formula  system  theory  height of C above the clean surface's top atoms [Å]  distance from C to the nearest Ta [Å]  distance from C to the nearest N [Å]  Bader charge of C [e]
atomic C on the N-terminated ε-TaN(10-11) surface  1.2 C/nm², most stable site  rev-vdW-DF2  0.36  2.07  2.39  -1.31